ordered Zn0.5Cd0.5S0.5Te0.25Se0.25 (P-421m), SL with (m, n) = (2, 2) / PBEsol / orientationally averaged effective hole mass (harmonic average): 0.215 m_e
ordered HfGe0.5Si0.5O4 (I-4) / AM05 (remark: doubtful) / orientationally averaged effective hole mass (harmonic average): 1.429 m_e
Sn2Ge2SSe2Te (Pm), 2 + 2 superlattice / GLLB-SC / orientationally averaged effective hole mass (harmonic average): 0.383 m_e
HgMg2PbSe4 (P3m1), SL with (m, n) = (2, 2) / MS2 / orientationally averaged effective hole mass (harmonic average): 0.309 m_e
ordered CsI0.5Br0.5 (Pmmm), SL with (m, n) = (3, 3) / PBEsol / orientationally averaged effective hole mass (harmonic average): 0.966 m_e
Mg2N2Sr (P-3m1) / GLLB-SC / orientationally averaged effective hole mass (harmonic average): 0.611 m_e
AlSb (F-43m) / PBE+D3(BJ) / orientationally averaged effective hole mass (harmonic average): 0.180 m_e; vs expt.: hole mass 0.4 m_e
Al3As2Ga3P4 (Cm), SL with (m, n) = (2, 2) / PBEsol / orientationally averaged effective hole mass (harmonic average): 0.255 m_e
Al2AsP (R3m), 1 + 1 superlattice / LDA (VWN) / orientationally averaged effective hole mass (harmonic average): 0.272 m_e
BInN2 (P3m1) / PBE / orientationally averaged effective hole mass (harmonic average): 0.358 m_e / maximum zone-centre phonon frequency ω_max of the modelled cell: 1125 1/cm
ordered Ba0.5Sr0.5TiO3 (P4/mmm), SL with (m, n) = (1, 1) / LDA (remark: doubtful) / orientationally averaged effective hole mass (harmonic average): 1.149 m_e
ordered In0.5Ga0.5Se0.5S0.5 (Pm), SL with (m, n) = (3, 3) / r2SCAN / orientationally averaged effective hole mass (harmonic average): 0.450 m_e